DFT results

When KRb3Pd2H4 (Amm2) (-1.6% uniaxial strain along [010]) is calculated with PBEsol (remark: without LO-TO splitting), the highest zone-center phonon is 1698 cm⁻¹.